aqueous-phase ligand exchange between [YF₃(H₂O)₄] and F⁻ yielding [YF₄(H₂O)₃]⁻ + H₂O by PBE0-D3(BJ)/SMD//B3LYP-D4 with 12 explicit outer waters (remark: the same calculation in ωB97M-V/SMD missed its lab check; the method's mean absolute error on like measurements is 2.2 log units) => log10 of the association constant at 25 °C 1.4
vacuum-separated ZrO₂ (111) slab containing 5 cation planes and constructed from the nonpolar orthorhombic structure (space group Pbcn), indexing cell 5.0 Å × 5.6 Å × 5.2 Å, H₂O uptake of 4 per 48 Å² per side by r²SCAN on r²SCAN+rVV10 geometries (remark: the same calculation in r2SCAN+rVV10 missed its lab check; the Pbcn crystal isn't quite a minimum) => surface energy γ (mean of both faces, relative to the crystal and free H2O at 0 K) -0.3 J/m^2, reaction energy per H₂O taken up by the bare film (negative if exothermic) -1.246 eV
the reaction MoCl4* → MoCl3* + Cl* on Mo(110) by optB88-vdW//rev-vdW-DF2 (remark: this method puts whole depositions too far uphill) => ΔEr (each adsorbed species calculated separately) 0.23 eV
CH₄ on a chlorinated rutile TiO₂(110) slab with 2.6 terminal and 2.6 bridging Cl per square nanometre, 0.87 intact molecules per nm² by HSE06-D3//r²SCAN+rVV10 (remark: not checked against measurements; depends on the slab's thickness) => adsorption energy, defined as E(adsorbate/surface) − E(surface) − E(free adsorbate) -0.34 eV
neutral hydrolysis of the Si–H bond of SiGe in aqueous media (cluster model: Si(GeH₃)₃–H), extra explicit H2O: 3, medium: pure water, mechanism: associative by ωB97M-V/C-PCM//B3LYP-D4 (remark: this method missed its lab check; the change with temperature is unreliable) => per-bond log10 TST rate (rate in s⁻¹) in water alone at T = 80 °C -11.0, per-bond log10 TST rate (rate in s⁻¹) in water alone at T = 160 °C -8.2
Si-Si bond oxidation step in aqueous H₂O₂ for SiF₂-Si on a (100)-like edge of a ten-atom cage cluster cut from bulk Si and terminated with H, multistep oxidation in 1 M etchant with 3 extra explicit solvent waters by ωB97M-V/SMD//B3LYP-D4 (remark: this method missed its lab check; in ωB97M-V/SMD it lies below a neighboring minimum, so is no barrier from that side) => G(TS1) − G(separated reactants) for Si–O bond formation with H transfer at 25 °C 33.3 kJ mol⁻¹
elementary step CHCHC(CHC)CHCH* + * → CHCHC(CHC)CHC* + H* on Co(0001) by RPBE//rev-vdW-DF2 (remark: not checked against measurements) => ΔEr (each adsorbed species calculated separately) 0.04 eV
180° domain boundary on (101̄0) in wurtzite Al₀.₁₆₇Ga₀.₈₃₃N, IDB* zigzag wall, one random alloy configuration, 216-site supercell by PBEsol on r²SCAN+rVV10 geometries (remark: not checked against measurements) => domain-wall energy 310 mJ/m², mean barrier for uniform one-step translation of the domain wall without kinks or nuclei 525 mJ/m²
5-atom Al cluster on Ru(0001), with a full layer of H in fcc hollows by r²SCAN+rVV10 (remark: this method missed its lab check; reactions weren't searched for, so a lower one may exist) => energy of the surface-bond-breaking configuration relative to the lowest-energy intact configuration -0.51 eV
an adlayer of Me-amd on Si-terminated CoSi2(111), 1.49 nm² cell, Me-amd: N,N'-dimethylacetamidinate by rev-vdW-DF2 (remark: not checked against measurements; at best metastable in rev-vdW-DF2; a forced packing, past saturation) => mean energy of formation per adspecies at a surface density of 4.7 nm⁻², relative to CH₄(g), NH₃(g) and H₂(g) 4.44 eV
β-MoSi₂ (P6₂22, hexagonal), Se atom occupying a Si lattice site by DFT-HSE06 (remark: an unsure finite-size correction; a charge may not be stable; this method missed its lab check) => (+2/+1) level relative to the valence band maximum 0.27 eV, (+2/+1) level's depth below the conduction band minimum 0.27 eV, (+1/0) level relative to the valence band maximum 0.28 eV, (+1/0) level's depth below the conduction band minimum 0.26 eV
Cl interstitial in amorphous In-Ga-Zn-O (In:Ga:Zn = 1:1:4), at a site where it rests at charge -1 as a chloride ion, with Cl bonded to Zn at 2.42 Å, In at 2.60 Å, Zn at 2.71 Å, Fermi level at the conduction band minimum, against ½Cl2 by HISS (remark: a learned potential made the glass; not checked against measurements; one site in one model) => defect formation energy E^f[X^q] for q = -1 -1.93 eV